First-principles data

When an V atom occupying an Pd site in amorphous Pd$_{80}$Si$_{20}$ (mean over sites) is calculated with r2SCAN (remark: this method missed its lab check; a learned potential made the glass; some hops differ from the host atom's; only 2 sites gave a value; sites were chosen for an easy hop of the host's atom), the Q − Q$_{self}$ for the vacancy hop, with Pd as the self-diffusing atom (barrier difference less binding) is -0.06 eV.